First-principles data

α-cristobalite SiO2(101) with a single-silanol density of 4.9 nm⁻², band of the antisymmetric deformation of CH3 bonded to Si (4 modes per cell) at the reacting site after the step O-H* + SiMe3(NEt2) → O-SiMe2(NEt2)* + CH4, 1.6 nm² cell / r²SCAN+rVV10 (remark: such values missed their lab check in r2SCAN+rVV10; the product may have lower forms) / intensity-weighted ⟨ν̃_harm⟩: 1448 1/cm / ν̃_harm with H replaced by ²H: 1043 1/cm